- silver astatide (space group F-43m): r2SCAN+rVV10 B/G ratio 8.29, speed of longitudinal sound waves 2.23 km/s, transverse elastic wave velocity v_t 0.72 km/s, average acoustic velocity 0.82 km/s, θ_Debye 73 K, minimum lattice thermal conductivity 0.18 W/(m·K)
- Y2FeSi2 (space group Immm): r2SCAN ρ × λ (worst axis) 56.6 ×10⁻¹⁶ Ω m²
- Sb3AsTe6 (space group P21/m): r2SCAN+rVV10 elastic modulus c11 30.6 GPa, elastic modulus c12 15.1 GPa, elastic modulus c13 19.1 GPa, elastic modulus c22 65.3 GPa, elastic modulus c23 13.8 GPa, elastic modulus c33 29.0 GPa
- Y3IrC4 (space group Immm): r2SCAN ω_p 3.49 eV, v_F,rms 4.44 ×10⁵ m/s, bulk resistivity × electron mean free path 18.8 ×10⁻¹⁶ Ω m², lowest plasma frequency ω_p 2.02 eV, largest principal plasma frequency 4.46 eV, ρ × λ (best axis) 10.9 ×10⁻¹⁶ Ω m²
- Ti4Nb4Ir (space group I4/mmm): r2SCAN D(E_F) with spin-orbit interaction 1.37 per eV per atom, cohesive energy with SOC 5.83 eV atom⁻¹
- Rb4SnSiSe6 (space group P1): r2SCAN+rVV10 average Bader volume of Rb 29.8 Å3, average Bader volume of Sn 21.6 Å3, average Bader volume of Si 8.8 Å3, average Bader volume of Se 43.5 Å3
- Mg11Pd4Au9 (space group Cmmm): r2SCAN computed E_g 0.00 eV
- TaRhPt3 (space group C2/c): r2SCAN average Bader volume of Ta 11.8 Å3, average Bader volume of Rh 14.5 Å3, average Bader volume of Pt 16.7 Å3